transition-state theory on r2SCAN+rVV10 predicts that the reaction O-H* + O-VCl3* → (O)2VCl2* + HCl (later ligand exchange; following O-H* + VCl4 → O-VCl3* + HCl; the grafted V is bonded to one O and one OH of the surface) on amorphous SiO₂ with a surface OH concentration of 4.1 per nm² (1.45 nm² cell) (remark: this method missed its lab check on barriers; one patch of a glass that a learned potential made) has a lg(k/s⁻¹) at 100 °C of 2.6, a lg(k/s⁻¹) at 200 °C of 4.7, a lg(k/s⁻¹) at 300 °C of 6.1 and a lg(k/s⁻¹) at 400 °C of 7.1.
transition-state theory on HSE06-D3(BJ)//r2SCAN+rVV10 with a CCSD(T) cluster correction gives the etch step (*N)2(*NH)SiH + H2O(g) → (*N)2SiH(OH)···*NH2 (H2O adding across the Si-N back bond (to *NH)) on β-phase Si₃N₄ (0001) surface functionalized with NH₂ at 6.0 groups/nm² and NH at 6.0 groups/nm² (1.50 nm² cell) (remark: r2SCAN+rVV10 missed its lab check on barriers) a log10(k/s⁻¹) for barrier crossing from the adsorbed state at 25 °C of -18.4 and a log10(k/s⁻¹) for barrier crossing from the adsorbed state at 250 °C of -5.2.
transition-state theory on HSE06-D3(BJ)//r2SCAN+rVV10 predicts that the etch step (*Si)SiCl3 + Br(g) → *Si• + SiBrCl3(g) (Br• breaking the last Si-Si back bond; once the site has reacted with 2 Cl2) on silicon (100)-(2×1) with a single chlorine on each dimer atom (1.18 nm² cell) (remark: this method missed its lab check on barriers; a lower path may exist; includes the strain of a crowded layer; semilocal DFT tends to lower or remove radicals' barriers) has a log10(k/s⁻¹) from the adsorbed state at 25 °C of 0.3, a log10(k/s⁻¹) from the adsorbed state at 250 °C of 5.6 and a log10(k/s⁻¹) from the adsorbed state at 600 °C of 8.4.
transition-state theory on rev-vdW-DF2//r2SCAN+rVV10 predicts that the etch step (*Ge)GeCl3 + Br(g) → *Ge• + GeBrCl3(g) (Br• breaking the last Ge-Ge back bond; once the site has reacted with 2 Cl2) on germanium (100)-(2×1) with a single chlorine on each dimer atom (1.28 nm² cell) (remark: r2SCAN+rVV10 missed its lab check on barriers; includes the strain of a crowded layer; semilocal DFT tends to lower or remove radicals' barriers) has a log10(k/s⁻¹) from the adsorbed state at 25 °C of 7.5, a log10(k/s⁻¹) from the adsorbed state at 250 °C of 9.6 and a log10(k/s⁻¹) from the adsorbed state at 600 °C of 10.8.